[r²SCAN+rVV10] zinc-blende cadmium(II) telluride, P-for-Te substitution (P_Te): net atomic charge of P from Bader analysis, defect charge state -1 = -0.84 e
[r2SCAN] cubic ordered ZnSe0.25S0.75 (P-43m), P interstitial defect (P_i), alloy with ordered site occupancies (remark: this charge state isn't settled): net atomic charge of P from Bader analysis, defect charge state +1 = 0.13 e